AlCu (C2/m, no. 12), randomly distributed substitutional Al on Cu sites, 12% of Cu sites, equivalent to 6.0 per 100 total lattice sites
functional: DFT (PBEsol)
density: 5.09 g/cm3
volume change relative to the perfect crystal with the same number of lattice sites (uncertainty at least 0.5 percentage points): 3.1 %

P42/nmc tetragonal ZrO2, Y on 6.25% of cation sites, compensating O vacancies on 1.56% of O sites, in-plane cell vectors of the polar phase's (001) plane scaled by +1% biaxial strain, own orientation of lowest energy, one special quasi-random Zr30Y2O63 cell
functional: r2SCAN+rVV10
density: 5.871 g/cm3
effective frequency of the polar phonons: 184 1/cm

P42/nmc tetragonal HfO2, Gd on 12.5% of cation sites, compensating O vacancies on 3.12% of O sites, in-plane cell vectors of the polar phase's (001) plane scaled by -2% biaxial strain, own orientation of lowest energy, one special quasi-random Hf28Gd4O62 cell
functional: r2SCAN+rVV10
remark: the tetragonal cell is distorted, and is tetragonal only on average
density: 10.378 g/cm3
effective frequency of the polar phonons: 253 1/cm

Al,Gd-codoped t-ZrO2 (P42/nmc) with 6.25% Al and 6.25% Gd on the cation sublattice and 3.12% of O sites vacant for charge compensation, stress-free, Zr28Al2Gd2O62 SQS supercell, one configuration
functional: r2SCAN+rVV10
density: 6.080 g/cm3
effective frequency of the polar phonons: 253 1/cm

glassy Ni55W45, equal spin-up and spin-down densities imposed
functional: DFT (r2SCAN)
remark: not checked against measurements; a learned potential made the glass
density: 14.75 g/cm3
density of states at the Fermi level: 0.85 states/(eV atom)

Lu+Nb co-substituted Hf0.5Zr0.5O2 with the tetragonal P42/nmc structure (cation-site fractions: 12.5% Lu, 12.5% Nb), stress-free, Hf12Zr12Lu4Nb4O64 SQS supercell, one configuration
functional: r2SCAN+rVV10
density: 8.258 g/cm3
effective frequency of the polar phonons: 229 1/cm

monoclinic (P21/c) HfO2 with Si on 12.5% of cation sites, the dopants filling adjacent cation planes in turn, normal to the polar phase's b axis, Hf28Si4O64 supercell, cell shape and volume relaxed to zero stress
functional: r2SCAN+rVV10
remark: the monoclinic phase is strongly distorted
density: 9.531 g/cm3
effective frequency of the polar phonons: 341 1/cm

Ti-doped t-HfO2 (P42/nmc, 6.25% Ti on cation sites), in-plane cell vectors of the polar phase's (111) plane scaled by -1% biaxial strain, own orientation of lowest energy, one special quasi-random Hf30Ti2O64 cell
functional: r2SCAN+rVV10
remark: the tetragonal cell is distorted, and is tetragonal only on average
density: 10.155 g/cm3
effective frequency of the polar phonons: 231 1/cm

W2N (I41/amd), randomly placed H atoms on N sites, 12.0 per 100 lattice sites, or 36% of the N sites
functional: DFT (PBEsol)
density: 18.0 g/cm3
volume change relative to the perfect crystal with the same number of lattice sites (uncertainty at least 0.5 percentage points): -2.4 %

monoclinic (P21/c) Hf0.5Zr0.5O2 with Y on 6.25% of the cation sites and compensating vacancies on 1.56% of the O sites, clamped to the polar phase's (001) plane at -2% biaxial strain, in its own lowest orientation, one quasi-random Hf15Zr15Y2O63 cell
functional: r2SCAN+rVV10
density: 7.970 g/cm3
effective frequency of the polar phonons: 363 1/cm

solid Ni(C4H11NO)(acac)2 (C4H11NO has SMILES CN(C)CCO), molecular solid crystallizing in P-1, primitive cell containing 2 formula units
functional: rev-vdW-DF2
density: 1.398 g/cm3
Γ-point frequency of the lowest optical branch: 37 1/cm

ZrO2 with the monoclinic P21/c structure and 18.8% cationic substitution by Ge, stress-free, Zr26Ge6O64 SQS supercell, one configuration
functional: r2SCAN+rVV10
remark: the monoclinic phase is strongly distorted
density: 5.805 g/cm3
effective frequency of the polar phonons: 335 1/cm

polar o-HfO2 co-doped with cation-site V (3.12%) and anion-site N (1.56%), stress-free, Hf31VO63N SQS supercell, one configuration
functional: r2SCAN+rVV10
density: 10.377 g/cm3
effective frequency of the polar phonons: 304 1/cm

solid Zr(C9H18NO)3(NMe2) (C9H18NO has SMILES CC(C)(C)N=C([O-])C(C)(C)C), molecular crystal, SG P21/c, 4 f.u./primitive cell, disordered structure treated as ordered
functional: rev-vdW-DF2
density: 1.214 g/cm3
cell edge length parallel to the unique axis: 17.260 Å

tetragonal (P42/nmc) ZrO2 with Gd on 6.25% of the cation sites and compensating vacancies on 1.56% of the O sites, clamped to the polar phase's (111) plane at -1% biaxial strain, in its own lowest orientation, one quasi-random Zr30Gd2O63 cell
functional: r2SCAN+rVV10
density: 6.256 g/cm3
effective frequency of the polar phonons: 223 1/cm

6.25 cat.% Sn-doped tetragonal Hf0.5Zr0.5O2 (P42/nmc) with 1.56% uncompensated O vacancies per O site, stress-free, Hf15Zr15Sn2O63 SQS supercell, one configuration
functional: r2SCAN+rVV10
density: 8.204 g/cm3
effective frequency of the polar phonons: 181 1/cm

Ti-doped t-Hf0.5Zr0.5O2 (P42/nmc, 6.25% Ti on cation sites), in-plane cell vectors of the polar phase's (001) plane scaled by +1% biaxial strain, own orientation of lowest energy, one special quasi-random Hf15Zr15Ti2O64 cell
functional: r2SCAN+rVV10
remark: the tetragonal cell is distorted, and is tetragonal only on average
density: 7.922 g/cm3
effective frequency of the polar phonons: 249 1/cm

polar orthorhombic (Pca21) Hf0.5Zr0.5O2 with Ba on 3.12% of the cation sites and compensating vacancies on 1.56% of the O sites, (001) film at +1% biaxial strain, one quasi-random Zr16Hf15BaO63 cell
functional: r2SCAN+rVV10
density: 7.990 g/cm3
effective frequency of the polar phonons: 291 1/cm

AlMo3 (Pm-3n, no. 223), chemical (antisite) disorder, long-range order parameter S = 0.50, with 1 fully ordered and 0 fully disordered
functional: DFT (PBEsol)
density: 8.66 g/cm3
volume change relative to the perfect crystal with the same number of lattice sites (uncertainty at least 0.5 percentage points): 2.1 %

Pca2₁ HfO2 with 6.25% Ca on cation sites, compensated by vacancies on 3.12% of O sites, (001) film, εxx = εyy = -2%, single SQS cell (Hf30Ca2O62)
functional: r2SCAN+rVV10
density: 10.238 g/cm3
effective frequency of the polar phonons: 321 1/cm

AlRh (Pm-3m, no. 221), randomly distributed substitutional Ru on Rh sites, 24% of Rh sites, equivalent to 11.8 per 100 total lattice sites
functional: DFT (PBEsol)
density: 8.20 g/cm3
volume change relative to the perfect crystal with the same number of lattice sites (uncertainty at least 0.5 percentage points): 0.0 %

monoclinic (P21/c) ZrO2 with Be on 3.12% of the cation sites and compensating vacancies on 1.56% of the O sites, stress-free, one quasi-random Zr31BeO63 cell
functional: r2SCAN+rVV10
density: 5.696 g/cm3
effective frequency of the polar phonons: 351 1/cm

Al2Sc (Fd-3m, no. 227), vacancies created by randomly removing Sc atoms, 18% of Sc sites, equivalent to 5.9 per 100 total lattice sites
functional: DFT (PBEsol)
density: 2.84 g/cm3
volume change relative to the perfect crystal with the same number of lattice sites (uncertainty at least 0.5 percentage points): -0.4 %